compound  case  method  remark  enthalpy at 298 K relative to the separated reactants [kJ/mol]
Al(CH3)2Cl···Br pre-reaction complex for gas-phase abstraction leading to Al(CH2)(CH3)Cl + HBr  doublet spin state  PW6B95-D3(BJ)//ωB97X-D3(BJ)  not checked against measurements  -123.1
reactant complex of the gas-phase protolysis Pt(acac)2 + H2O2 → Pt(acac)(OOH) + Hacac  singlet; Hacac: acetylacetone (enol), acac: acetylacetonate  PBE0-D3(BJ)//ωB97X-D3(BJ)  not checked against measurements  -32.9
entrance-channel complex of the gas-phase RhCl3 + PH3 → Rh(PH2)Cl2 + HCl protolysis  singlet state  r2SCAN-D4//ωB97X-D3(BJ)  not checked against measurements; a ground state's spin is unsure  -188.9
the reactant complex of the gas-phase abstraction Ti(CH3)2Cp2 + NH2 → Ti(CH2)(CH3)Cp2 + NH3  doublet  ωB97M-V//ωB97X-D3(BJ)  not checked against measurements  -7.9
an intermediate of the gas-phase ligand exchange Co(CH2CHCH2)(CO)3 + BCl3 → CoCl(CO)3 + BCl2CH2CHCH2  singlet, with both the old and the new bonds  PW6B95-D3(BJ)//ωB97X-D3(BJ)  not checked against measurements  -15.3
pre-reaction complex of the gas-phase insertion MoI4 + SiCl2 → Mo(SiCl2I)I3  total spin 1  r2SCAN-D4//ωB97X-D3(BJ)  not checked against measurements  -13.4
intermediate local minimum on the PES of the gas-phase insertion NbF5 + GeH2 → Nb(GeH2F)F4  on the singlet surface, new bonds made with the old ones still present  ωB97M-V//ωB97X-D3(BJ)  not checked against measurements  -82.0
the product complex of the gas-phase reaction Ru(C2H5)Cp(CO)2 + Si(OH)3(Si(OH)3) → Ru(Si(OH)3)Cp(CO)2 + Si(OH)3(CH2CH3)  singlet; second reactant: a molecular model of an oxygen vacancy, which is an Si-Si bond; surface modeled: silica  PBE0-D3(BJ)//ωB97X-D3(BJ)  not checked against measurements  -205.8
the reactant complex of the gas-phase protolysis Mo((CH3)3CN)2(N(CH3)2)2 + CH3OH → Mo((CH3)3CN)2(N(CH3)2)(CH3O) + HN(CH3)2  singlet  PW6B95-D3(BJ)//ωB97X-D3(BJ)  not checked against measurements  -25.8
the product complex of the gas-phase ligand exchange GaF3 + SnCl4 → GaClF2 + SnCl3F  singlet  ωB97M-V//ωB97X-D3(BJ)  not checked against measurements  -111.0
intermediate of the gas-phase ligand exchange Ta(CH3O)5 + SiH3N(CH3)2 → Ta(N(CH3)2)(CH3O)4 + SiH3OCH3  on the singlet surface, new bonds made with the old ones still present  ωB97M-V//ωB97X-D3(BJ)  not checked against measurements  -72.4
the reactant complex of the gas-phase protolysis Ir(acac)(cod) + H2O2 → Ir(OOH)(cod) + Hacac  singlet; Hacac: acetylacetone (enol), acac: acetylacetonate, cod: 1,5-cyclooctadiene  PW6B95-D3(BJ)//ωB97X-D3(BJ)  not checked against measurements  -25.5